DFT-r2SCAN predicts that CrRhPt2 (P3_121, trigonal) has a volumetric mass density of 15.77 g cm⁻³, an atomisation energy per atom of 5.36 eV atom⁻¹ and a density of states at the Fermi level of 1.06 per eV per atom. DFT-HSE06 gives Ra2MgTeO6 (P6_3mc, hexagonal) a calculated electronic band gap of 4.38 eV.